Calculated properties

(101)-oriented alpha-cristobalite SiO2 with 4.9 Q3 Si-OH surface sites per nm², gain peak (mostly the antisymmetric C-H stretch of CH3 bonded to C) in the infrared difference spectrum (after less before, reacting groups only, field normal to the surface, 20 cm-1 line width) of the step O-SiMe3* + SiH2(NEt2)2 → O-SiH2(NEt2)* + SiMe3(NEt2) (earlier: SiMe3(NMe2) binds at O-H and loses NMe2 as HNMe2), 1.6 nm² cell / r²SCAN+rVV10 (remark: such values missed their lab check in r2SCAN+rVV10; the product may have lower forms) / harmonic wavenumber 3107 cm-1